First-principles data

When the etch step (*O)2SiF2 + HCl(g) → (*O)SiClF2 + *OH (HCl breaking the Si-O back bond; once the site has reacted with 1 HF) on α-cristobalite SiO2(101) with 4.9 NH2 per nm² (1.63 nm² cell) is calculated with transition-state theory on HSE06-D3(BJ)//r2SCAN+rVV10 (remark: r2SCAN+rVV10 missed its lab check on barriers; a proton is already shared or passed in the adsorbed state; the surface is metastable, as it has a lower form), the log base 10 of the per-second reaction rate constant of the adsorbed species at 25 °C is -15.8, the log base 10 of the per-second reaction rate constant of the adsorbed species at 250 °C is -3.7 and the log base 10 of the per-second reaction rate constant of the adsorbed species at 600 °C is 2.7. We ran LAK on r2SCAN geometries on a Ga atom (bonded to 4 O; 3.51 Å from the defect) at an O vacancy (charge 0; the missing O was bonded to 2 Ga and 1 Zn; nearest metals Ga at 1.7 Å, Zn at 1.7 Å, Ga at 2.4 Å, Ga at 3.2 Å and Ga at 3.5 Å) in amorphous oxide of Ga and Zn in the atomic ratio 2:1 (remark: such values missed their lab check; a learned potential made the glass) and found that its ⁷¹Ga C_Q is 25.8 MHz. When a bilayer of BiTeCl (Cl-Bi-Te from the bottom) on BiTeCl (Te-Bi-Cl from the bottom) sliding from AbC AcB to AbC BaC stacking (sites lettered from the bottom, anions in capitals) is calculated with rev-vdW-DF2 (remark: not checked against measurements; sensitive to the choice of valence shells), the binding energy per area between adjacent layers is 12.17 meV/Å², the interlayer sliding barrier is 24.33 meV per unit cell, the areal sliding energy barrier is 1.555 meV/Å² and the interlayer shear strength is 326 MPa. We ran r2SCAN with a full core hole on an O atom (neighbours Zn at 1.82 Å (which has 3 O), Zn at 2.00 Å (4 O), Zn at 2.06 Å (4 O), Zn at 2.16 Å (4 O); 2.46 Å from the defect) at an O vacancy (charge +2; the missing O was bonded to 4 Zn; nearest metals Zn at 2.1 Å, Zn at 2.3 Å, Zn at 2.3 Å, Zn at 2.4 Å and Zn at 2.9 Å) in amorphous oxide of Ga and Zn in the atomic ratio 1:5 (convolved with a 1 eV broadening function, energies calibrated on the observed peak of ZnO) (remark: not checked against measurements; a learned potential made the glass) and found that its absolute height of the 1st of 5 peaks in the oxygen K-edge absorption spectrum is 0.90 Mb, its absolute height of the 2nd of 5 peaks in the oxygen K-edge absorption spectrum is 0.81 Mb, its photoabsorption cross-section σ at the 3rd of 5 O K-edge peaks is 0.86 Mb, its O K-edge NEXAFS peak height (absolute cross section, 4th of 5 peaks) is 0.47 Mb and its O K-edge NEXAFS peak height (absolute cross section, 5th of 5 peaks) is 0.50 Mb. We ran HSE06 on r2SCAN geometries on an O atom (bonded to 2 In and 1 Ga; 3.21 Å from the defect) at an O vacancy holding one H (charge -1; as H on metal; the missing O was bonded to 2 In and 1 Ga; nearest metals In at 1.8 Å, In at 1.8 Å, Ga at 2.1 Å, In at 3.1 Å and Ga at 3.2 Å) in amorphous In-Ga-Zn oxide (In:Ga:Zn = 4:2:3) (remark: such values missed their lab check; a learned potential made the glass; it may ionize in a larger cell; metals trap two of the electrons, and in HSE06 such forms are almost never as stable as charge +1) and found that its ¹⁷O quadrupolar coupling constant C_Q is 1.96 MHz. We ran rev-vdW-DF2//r2SCAN+rVV10 on the reaction Hf(NMe2)4 → Hf(NMe2)3* + NMe2* (dissociative adsorption) on bare (10-10)-oriented wurtzite ZnO substrate (in-plane supercell area 1.34 nm²) (remark: r2SCAN+rVV10 missed its lab check on barriers; a higher saddle may lie on the way; crowded by its periodic images; the saddle covers only a later part of the step; the saddle covers only part of the step) and found that its reverse barrier is 0.13 eV. When HCOOH(ads) → COOH(ads) + H(ads) on Mo(110) at a (CH3)3CN precoverage of 1.7 nm⁻² (slab cell with a surface area of 1.75 nm²) is calculated with RPBE//rev-vdW-DF2, the activation energy from the adsorbed reactant is 0.21 eV and the reverse reaction barrier with respect to separately adsorbed products is 0.89 eV. When a Br dopant on a F site in β-yttrium fluoride (Wyckoff 4c, local environment 3 × Y and 8 × F, avg. neighbor distance 2.63 Å) is calculated with HSE06 hybrid DFT (remark: a charge may not be stable; the host's gap may be too narrow), the (+2/+1) CTL above the VBM is 2.46 eV, the (+2/+1) CTL below the CBM is 7.77 eV, the (+1/0) CTL above the VBM is 2.62 eV and the donor ionization energy (+1/0) is 7.61 eV. When the reaction Ir(MeCp)(chd)* → Ir(cyclo[CH2CHCHCHCHCH])(MeCp)* + H* on Ir(211) precovered with 7.7 O per nm² (1.82 nm² cell, chd: 1,3-cyclohexadiene) is calculated with rev-vdW-DF2 (remark: this method missed its lab check on clean surfaces' barriers; the barrier may be far too high, as the path may not begin at the reactant's lowest pose), the TS energy vs. gas-phase reactant is -1.18 eV. When an O vacancy plus N close to the interface between amorphous Al2O3 and β-phase Ga2O3(-201) (z = 0.7 Å into amorphous Al2O3, with z = 0 at interface 2) is calculated with TASK (remark: one site in one model; a metastable level in HSE06; the glass itself may hold the carrier; the same calculation in HSE06 missed its lab check), the (+2/+1) charge transition level above the VBM of β-Ga2O3 is 0.73 eV. When a short-circuited IrO2(100)/Hf0.5Zr0.5O2(001)/IrO2(100) capacitor with a polar Pca2_1 film and O-terminated electrodes (8 cation planes thick, ordered alloy, rutile IrO2 strained to fit the film, abrupt single-domain model, polarization counted from cubic fluorite, with 1/2 N added for each outermost cation at its top interface, at the bottom electrode) is calculated with LDA on r2SCAN+rVV10 geometries (remark: the same calculation in r2SCAN+rVV10 missed its lab check; an electrode reconstructed; includes any change in the interface's bonding), the ΔΦB for electrons (P away from electrode − P toward electrode) is 1.81 eV. We ran HSE06 hybrid DFT on the complex formed by a Ti dopant on a Hf site and an O self-interstitial in HfO2 (hafnium oxide) (space group Pca21) (charge -1, spin 1/2, about C1 symmetry, nucleus: Hf with 8 O at 2.05 to 2.39 Å, 4.37 Å from the atom with the most spin) (remark: this charge is never the stable one; the electron may be partly the host's own) and found that its Voronoi atomic spin population ρ is 0.011 electrons, its PAW-sphere p spin population of the atom is 0.001 electrons and its d-projected spin magnetization within the atom's PAW sphere is 0.008 electrons. When an O atom (neighbours Zn at 2.01 Å (which has 4 O), Zn at 2.03 Å (4 O), Zn at 2.03 Å (4 O), In at 2.06 Å (5 O)) in amorphous InGaZnO4 (cooled at 270 K/ps) (defect-free, quenched sample 5, 1 eV broadening, energy scale calibrated to ZnO's measured peak) is calculated with r2SCAN with half a core hole (remark: such values missed their lab check; a learned potential made the glass), the oxygen K-edge photoabsorption onset (defined by σ reaching 0.25 Mb) is 531.37 eV, the normalized first moment of the O K-edge XAS spectrum over 528–548 eV is 538.93 eV, the oxygen K-edge absorption peak energy (1st of 4 peaks) is 534.9 eV, the O K-edge XAS peak position (peak 2 of 4) is 538.2 eV, the position of the 3rd of 4 oxygen K-edge X-ray absorption peaks is 540.7 eV and the O K-edge XAS peak position (4th of 4 peaks) is 545.8 eV. We ran ωB97M-V//ωB97X-D3(BJ) on the gas-phase proton-transfer ligand exchange between MoOCl3 and HN(CH3)2 forming MoO(N(CH3)2)Cl2 + HCl (remark: this method missed its lab check on activation energies) and found that its enthalpy of activation at 298 K (doublet pathway, from separated reactants) is 11.8 kJ/mol. We ran HSE06 on r2SCAN geometries on an H atom (neighbours Zn at 1.64 Å (which has 3 O), Ga at 1.66 Å (4 O), In at 2.23 Å (4 O); nearest O at 2.33 and 2.48 Å) at an O vacancy with one H 3.6 Å away (charge 0; as H on metal; the missing O was bonded to 1 In, 1 Ga and 1 Zn; the metals nearest to the vacant site are In at 1.9 Å, In at 2.0 Å, In at 2.1 Å, In at 3.3 Å and In at 3.8 Å) in amorphous InGaZnO_x (In/Ga/Zn molar ratio 2/1/2) (remark: a learned potential made the glass; this form is never the stable one in HSE06) and found that its s-orbital spin population in the atom's PAW sphere is 0.004 electrons. We ran harmonic transition-state theory on rev-vdW-DF2 on the dissociative step H2* → 2 H* on the Ru(0001) slab precovered to 1.9 Me-amd nm⁻² (1.59 nm² cell, Me-amd: N,N'-dimethylacetamidinate) (remark: this method missed its lab check on clean surfaces' barriers) and found that its log10 of the forward rate coefficient in s⁻¹ at 200 °C is 12.0, its log10 of the forward rate coefficient in s⁻¹ at 300 °C is 12.2, its log10 of the forward rate coefficient in s⁻¹ at 400 °C is 12.3, its log10 kb (s⁻¹ per site, unit coverages) at 300 °C is 8.0 and its log₁₀ of the reaction probability per gas-surface collision at 300 °C, without blocking by the layer is 0.0. We ran r2SCAN+rVV10 on the band of the Si-O stretch of O bonded to three Al and Si (mixed with the symmetric Al-O stretch of O bonded to three Al and Si; one mode per cell) at the reacting site after the step SiMe2(NMe2)2 → SiMe2(NMe2)* + NMe2* on clean (0001) face of α-phase Al2O3 (1.4 nm² per periodic cell) (remark: such values missed their lab check in r2SCAN+rVV10; other bonds also changed, which the equation doesn't show; the product may have lower forms) and found that its harmonic vibrational wavenumber ν̃ is 791 cm⁻¹. When V_O near the a-HfO2/1L-WSe2 interface (interface 1, depth 2.5 Å into a-HfO2, 3 hafnium neighbors) is calculated with HSE06+D3(BJ) (remark: one site in one model; one charge is only metastable; the defect moves or rebonds away from this site; a lower structure may be missing; this method missed its lab check), the trap energy ET − EV for the +2/0 transition, with respect to the a-HfO2 valence band is 4.27 eV and the conduction band minimum of amorphous HfO2 minus the (+2/0) charge transition level is 1.29 eV. We ran r2SCAN meta-GGA on a dangling bond on a Si atom bonded to three O, with F added, near the interface of SiO2 on Si(111) (z = 4.8 Å into amorphous SiO2, with z = 0 at interface 2) (remark: one site in one model; the site was built around H, so may be tight; a lower structure may be missing; not checked against measurements) and found that its E_bind of F (isolated-atom reference, positive = stable against loss of the atom), same charge 0 with and without the atom is 7.11 eV, its fluorine binding energy referenced to the free atom for a Fermi level at the silicon valence band edge (positive when bound) is 7.11 eV, its dissociation energy to release a free F atom with the Fermi level at midgap of Si (positive if bound) is 7.11 eV and its dissociation energy to release a free F atom with the Fermi level at the CBM of Si (positive if bound) is 7.11 eV. We ran HSE06+rVV10 on r2SCAN+rVV10 geometries on one Pb atom on free-standing monolayer 1H-MoSe2 with two neighbouring empty Se columns (remark: the same calculation in r2SCAN+rVV10 missed its lab check) and found that its depth of the deepest binding site below the free-atom energy (positive if bound) is 3.86 eV, its saddle-point energy for permeation relative to the free atom is -2.49 eV, its most favourable site energy, adatom on the perfect sheet taken as zero is -2.79 eV and its energy at the through-sheet saddle point with respect to an adatom on the defect-free sheet is -1.42 eV. When an O atom (bonded to 1 H at 1.00 Å and 2 Al at 1.78 to 1.86 Å; bonded to the added H; 1.9 Å into the amorphous Al2O3 from the interface) at an O vacancy with added 2 H (charge +4; 0.4 Å into the amorphous Al2O3 from the interface) in a stack of a-Al2O3 on a-InGa3Zn2O8 is calculated with HSE06 ΔSCF (remark: atoms' shifts narrowly missed their lab check; one small model of the interface; includes a wider rearrangement of the stack; an unsure alignment; the passivant doesn't stay bonded at the defect), the O 1s core-electron binding energy shift (ΔCEBE), zeroed at the interior average of the amorphous Al2O3 film without the defect is 2.41 eV. We ran RPBE//r2SCAN+rVV10 on the reaction AlCl3(g) + NH2* → NH(AlCl2)* + HCl(g) (exchange with a surface group; the two bonds swap partners) at a surface In atom on otherwise clean InN(10-10) (a neighbouring N bears H, 1.61 nm² cell) (remark: not checked against measurements; the surface rearranged as it relaxed) and found that its E_ads of the unreacted molecule (negative = bound) is -2.31 eV. When the reaction CH3CH(CH3)OH* → CH3CH(CH3)O* + H* on Pt(111) is calculated with rev-vdW-DF2 (remark: this method missed its lab check), the activation energy from the adsorbed reactant is 0.82 eV and the TS energy vs. gas-phase reactant is 0.07 eV. When interstitial H (charge 0; as unbonded H; nearest metals Zn at 2.3 Å, Ga at 2.5 Å, Zn at 2.7 Å, Ga at 2.7 Å and In at 2.7 Å) in amorphous InGaZnO_x (In/Ga/Zn molar ratio 1/2/1) is calculated with HSE06 hybrid DFT (remark: not checked against measurements; a learned potential made the glass), the negative-U indicator E(q) − [E(q+1) + E(q−1)]/2, positive if this form is never stable, counting only the hydride at -1 is 1.72 eV. We ran ωB97M(2) with measured sublimation enthalpies on the reaction Ni(acac)2(g) + 6 Zn(C2H5)2(g) → Ni(s) + 6 Zn(g) + 15 C2H4(g) + 4 CO(g) + 7 H2(g) (acac: acetylacetonate) (remark: the same calculation in ωB97M-V missed its lab check) and found that its ΔH_rxn(298 K) is 18.03 eV. When the reaction Si-N + HCl → Si-Cl + H-N of one molecule with one Si-N bond in hydrogenated amorphous silicon carbonitride (a-SiCN:H, 21 at.% H, Si46N32C26H28 cell) (at one 1.73 Å bond picked as typical, with the attacked Si bonded to 2 N and 2 C, and the leaving N to 3 Si at angles of 121° and 122° to the bond, with the molecule beside it, before it reacts) is calculated with r2SCAN+rVV10 (remark: the glass is a bond-switching model), the Bader charge on the attacked Si atom is 2.96 e, the net Bader charge on the departing N is -2.30 e, the QTAIM charge of the molecule's Cl atom is -0.29 e and the q_Bader(transferred H) is 0.27 e. When C on Si's site next to Sb on Si's site in diamond cubic Si (space group Fd-3m) (net spin 1 μB at charge 0 and 0 μB at charge -1) is calculated with DD-r2SCAN, the acceptor ionization energy (0/-1) is 1.09 eV and the (0/-1) CTL below the CBM is 0.06 eV. When the reactant complex of the gas-phase abstraction Ru(dmbd)(CO)3 + O → Ru(CH3C(CH2)C(CH2)CH2)(CO)3 + OH (triplet; dmbd: 2,3-dimethylbutadiene) is calculated with PBE0-D3(BJ)//ωB97X-D3(BJ) (remark: not checked against measurements), the enthalpy minus the summed enthalpies of the isolated reactants, all at 298 K is -97.4 kJ/mol. When an ordered alloy formed by replacing 1 out of every 8 In atoms with Sn in InP (indium phosphide) (space group F-43m) (neutral In7SnP8 supercell, space group F-43m, uniaxial tension along [111], all other stress components relaxed) is calculated with DFT (PBEsol), the true stress at 15% tensile strain is 10.8 GPa, the true stress at 17.5% tensile strain is 11.4 GPa, the true stress at 18.4% tensile strain is 11.4 GPa, the true stress at 20% tensile strain is 11.3 GPa and the true stress at 22.5% tensile strain is 9.66 GPa. When the reaction MgI* + F* + SiI4(g) → MgI2* + SiFI3(g) at a top Mg atom (originally bonded to 5 F) on MgF2(110) (1.58 nm² slab cell) is calculated with r2SCAN+rVV10 (remark: not checked against measurements; a state may be metastable), the reaction energy of the ligand's uptake is 0.69 eV. We ran TASK on r2SCAN geometries on β-Ga2O3 (C2/m) with substitutional Se_O at a concentration of 3.2×10²¹ cm⁻³ (5.56% of O sites) (periodic neutral dopants, site beside 3 Ga (1 of them tetrahedral), r2SCAN lattice of the undoped material, SOC not included) (remark: not checked against measurements) and found that its conduction electron group velocity as a fraction of the undoped band's at the filling level for one electron per dopant atom, corrected for folding by the dopant superlattice is 0.98, its spectral weight of the unfolded conduction band at the level corresponding to one electron per dopant is 88 %, its Se character of the conduction band at the Fermi level corresponding to one electron per dopant is 3.1 % and its site-projected conduction-band weight (replaced atom, before doping, at the level reached with one electron per dopant) is 3.0 %. When Ni on Mg's site in MgO (space group Fm-3m) (in its lowest form at each charge) is calculated with HSE06 hybrid DFT (remark: the supercell may bias an open shell's anisotropy; not checked against measurements), the change in defect formation energy at -1.5% volumetric strain under hydrostatic deformation, charge state 0 is -8 meV, the change in defect formation energy at +1.5% volumetric strain under hydrostatic deformation, charge state 0 is 9 meV, the E_f(ε) − E_f(0) for charge state q = 0, biaxial strain ε = -2% in the (001) plane, most favorable orientation is -14 meV, the E_f(ε) − E_f(0) for charge state q = 0, biaxial strain ε = +2% in the (001) plane, most favorable orientation is 17 meV, the formation energy at -1% strain under [110] uniaxial stress relative to the unstrained crystal, charge state 0, energetically most favourable orientation is -4 meV and the formation energy at +1% strain under [110] uniaxial stress relative to the unstrained crystal, charge state 0, energetically most favourable orientation is 4 meV.